crystal	space group	theory	computed bandgap [eV]
C6H6Cl2FeN2S2	C2/c	HSE06	3.00